DFT results

Calculations on ordered Rb0.5K0.5Br0.5I0.5 [P4/mmm] ((110)-plane biaxial strain: +1.6%) with PET-OMat-S+D3(BJ) (machine-learned potential) yield a strain-induced change in total energy of 2.264 meV atom⁻¹ and an average in-plane normal stress (+ tensile, − compressive) of 0.505 GPa.

Calculations on Al2Co3 [P4/mmm] ((001)-plane biaxial strain: +0.5%) with GGA-PBEsol yield a strain-induced change in total energy of 0.492 meV atom⁻¹ and an average in-plane normal stress (+ tensile, − compressive) of 0.958 GPa.

Calculations on trifluoroiodomethane [Cmc2_1] ((010)-plane biaxial strain: -1.5%) with r2SCAN+D3(BJ) yield a strain-induced change in total energy of 1.374 meV atom⁻¹ and an average in-plane normal stress (+ tensile, − compressive) of -0.311 GPa.

With GGA-PBEsol, we obtain for Fe7Ni [Cmmm] ((001)-plane biaxial strain: +3.6%) (remark: doubtful) a strain-induced change in total energy of 28.03 meV atom⁻¹.

With GGA-PBEsol, we obtain for Ag12CuIn3 [P4/mmm] (uniaxial [110] strain of +1.2%) (remark: doubtful) a strain-induced change in total energy of 0.810 meV atom⁻¹.

Calculations on CoO4V [Cmmm] ((100)-plane biaxial strain: +2%) with PET-MAD-S 1.6 (machine-learned potential) yield a strain-induced change in total energy of 13.33 meV atom⁻¹ and an average in-plane normal stress (+ tensile, − compressive) of 11.05 GPa.

Calculations on CdHg3Te7Zn3 [R3m] ((0001)-plane biaxial strain: -1.2%) with SG4 yield a strain-induced change in total energy of 2.399 meV atom⁻¹ and an average in-plane normal stress (+ tensile, − compressive) of -0.960 GPa.

Calculations on BiO2SbSe [Cmmm] (-2.25% (001) biaxial strain, out-of-plane dimension fixed) with MACE-MPA-0 (machine-learned potential) yield a strain-induced change in total energy of 11.75 meV atom⁻¹ and an average in-plane normal stress (+ tensile, − compressive) of -4.821 GPa.

Calculations on B2 MnPd [Pm-3m] ((001)-plane biaxial strain: +1.2%) with WC (remark: not the ground state; doubtful) yield a strain-induced change in total energy of -2.476 meV atom⁻¹.

Calculations on LiH4PCO3 [P2_1/c] (uniaxial [010] strain of +2.4%) with rVV10 yield a strain-induced change in total energy of 0.678 meV atom⁻¹ and an applied uniaxial stress (σ > 0 for tension) of 0.887 GPa.

Calculations on NiOsPtRh [Pmmm] (+3.6% (010) biaxial strain, out-of-plane dimension fixed) with MACE-MPA-0 (machine-learned potential) yield a strain-induced change in total energy of 60.32 meV atom⁻¹ and an average in-plane normal stress (+ tensile, − compressive) of 17.39 GPa.

Calculations on AsB2P [I-42d] (uniaxially strained by +1.6% along [001], zero transverse strain) with PET-MAD-S 1.6 (machine-learned potential) yield a strain-induced change in total energy of 2.846 meV atom⁻¹ and an applied uniaxial stress (σ > 0 for tension) of 4.517 GPa.

With SevenNet-0 (machine-learned potential), we obtain for CrMo2N2Nb [P4mm] ((001)-plane biaxial strain: +1%) a strain-induced change in total energy of 1.952 meV atom⁻¹ and an average in-plane normal stress (+ tensile, − compressive) of 2.545 GPa.

Calculations on RbKC2O2 [Cmcm] (-1.5% uniaxial strain along [010]) with CHGNet 0.3.0 (machine-learned potential) yield a strain-induced change in total energy of 1.043 meV atom⁻¹ and an applied uniaxial stress (σ > 0 for tension) of -1.260 GPa.

Calculations on Co2NZr8 [C2/m] (uniaxial [010] strain of +2.4%) with GGA-PBEsol yield a strain-induced change in total energy of 4.723 meV atom⁻¹ and an applied uniaxial stress (σ > 0 for tension) of 3.629 GPa.

With GGA-PBEsol, we obtain for SiO2 [P6222] (-1.2% uniaxial strain along [0001]) a strain-induced change in total energy of 0.631 meV atom⁻¹ and an applied uniaxial stress (σ > 0 for tension) of -1.144 GPa.